The Sr_{Ba} defect (10-fold site) in monoclinic Ba2V3O9 (barium vanadium oxide) (space group P21) (1 in 4) was studied in HISS, where its calculated energy separation between the highest filled and lowest empty states equals 4.135 eV, its M_tot per cell equals 2 Bohr magnetons and its largest local spin magnetic moment μ_spin equals 0.799 Bohr magnetons.
tetragonal MoPt9In2 intermetallic (space group P4/mmm) was studied in r2SCAN meta-GGA, where its lattice constant a equals 3.984 Å and its cell length c equals 12.00 Å.
A sheet of ZrSnS2Se2 (space group C2/m) (2 layers) was studied in HSE06+D3, where its cleavage energy Ecl equals 0.22 J/m2.
The Ni_{Ga} defect in wurtzite GaP (1 in 18) was studied in DFT-LDA (remark: doubtful: the moment doesn't fit the electron count, so bands are partly filled on this k-mesh), where its M_tot per cell equals 0.886 Bohr magnetons and its largest local spin magnetic moment μ_spin equals 0.376 Bohr magnetons.
Within HSEsol, the (11-20) surface of RbCrSe2 (space group P-3m1) (5.7 Å film) (remark: doubtful: the run may have ended in a false, metastable or unconverged electronic or spin state) is found to have a calculated energy gap of 0.58 eV.
Within HSE06 hybrid DFT, the neutral V_{Zr} defect (site 2 of 3) in monoclinic Zr3Ta2Ti3Si8 (zirconium tantalum titanium silicide) (space group Pm) (32-atom cell, from the pure elements) (remark: doubtful: it includes the strain energy of another functional's geometry) is found to have a formation enthalpy of 3.42 eV.
The neutral V_{Mo} defect in tetragonal Ti2MoSi2 (titanium molybdenum silicide) (space group P4/mbm) (40-atom cell) was studied in HSE06 hybrid DFT, where its D(E) averaged from about 0.4 eV below to about 0.4 eV above EF equals 0.345 states/eV per atom.
Within r2SCAN meta-GGA, TaNb7C4 (space group Cm) (middle pair) is found to have a D(E) averaged from about 0.4 eV below to about 0.4 eV above EF of 0.348 states/eV per atom.
Within r2SCAN+rVV10, tetragonal IrRhCoAl3 intermetallic (space group P4mm) is found to have a net magnetic moment μ of 0.07 Bohr magnetons per atom.
Within PBEsol+D3(BJ), rhombohedral Al4AsGaSb4(11-20) surface (space group R3m) (4.3 Å film) (remark: doubtful: it includes the strain energy of another functional's geometry) is found to have a surface energy per unit area of 0.76 J/m2.
The Pd_{Ni} defect in orthorhombic NbFeIrNi intermetallic (space group Pmmm) (1 in 8) was studied in MACE-MPA-0 (machine-learned potential), where its substitution energy equals 0.18 eV.
Within HSE06 hybrid DFT, P substituting for N (next to 3 W and 3 Y) in YWN2 (space group Pnma) (1 in 16) is found to have a calculated energy separation between the highest filled and lowest empty states of 0.000 eV.
orthorhombic Pt3Ge2 (platinum germanide) (space group Cmcm) was studied in HISS, where its D(E) averaged from about 0.4 eV below to about 0.4 eV above EF equals 0.286 states/eV per atom.
Within r2SCAN meta-GGA, Ga substituting for Sn (4-fold site) in Au2AgSn4 (space group R-3m) (25% Ga) is found to have a lattice constant a of 4.423 Å, a cell length c of 28.14 Å, a doped-site bond distance d_avg, averaged over the 4 nearest neighbours of 2.733 Å and a change in average atomic volume of -5.551 %.
A (100) slab of tetragonal Rb2AgBiCl6 (rubidium silver bismuth chloride) (space group I4/m) (11.0 Å film) was studied in r2SCAN meta-GGA, where its calculated energy gap equals 2.17 eV.
A (110) slab of tetragonal Ag4CuIn intermetallic (space group P4/mmm) (4.2 Å film) was studied in r2SCAN meta-GGA (remark: doubtful), where its D(E) averaged from about 0.2 eV below to about 0.2 eV above EF equals 0.384 states/eV per atom.
Within r2SCAN meta-GGA, rhombohedral TiGaO3 (titanium gallium oxide) (space group R3c) is found to have a formation energy per atom of -2.54 eV atom⁻¹.
tetragonal TaPt intermetallic (space group P4/nmm) was studied in TM, where its D(E) averaged from about 0.4 eV below to about 0.4 eV above EF equals 0.490 states/eV per atom.
Within DFT (PBEsol), rhombohedral BiCrF6 (bismuth chromium fluoride) (space group R-3) is found to have a lattice constant a of 5.408 Å and a cell length c of 14.45 Å.
Within HSE06 hybrid DFT, the (100) surface of Ta4MoVC6 (space group C2/m) (9.3 Å film) is found to have a calculated energy gap of 0.00 eV.
Within r2SCAN meta-GGA, the neutral V_{In} defect in rhombohedral Sc4IrCu2In intermetallic (space group R-3m) (32-atom cell, from the pure elements) is found to have a formation enthalpy of 1.89 eV.
Within HSE06 hybrid DFT, a 2D sheet of Br2S2Zr is found to have a valence band maximum below the vacuum level of 6.83 eV.
A (10-11) slab of rhombohedral Nb3W2Mo2 intermetallic (space group R-3m) (3.8 Å film) was studied in PET-OMAD-S (machine-learned potential), where its surface energy per unit area equals 3.26 J/m2.
Within DFT (PBEsol), orthorhombic ScMo5 intermetallic (space group Cmmm) is found to have an incompressibility of 220 GPa.